DFT results

At the PBE level, In₃Ga₂P₄As in R3m (+1.5% uniaxial strain along [0001]) (remark: doubtful: the gap is so narrow that the bands may be inverted) shows an electron effective mass of 0.03 m_e.